Simulation summary

[r2SCAN+rVV10] PbTeS3 (space group Pnma): net moment = 0.00 μB/atom